Computed values

* W2MoSi6 (Immm), (010) surface, 7.9 Å film: WC work function 4.51 eV
* rhombohedral KBr (R3̄m), Se_Br center, (111)-oriented, in-plane biaxial strain of -2.4%, 1 of 16 sites doped: PBE+D3 (remark: doubtful: it includes the strain energy of another functional's geometry) ΔE_sub 3.47 eV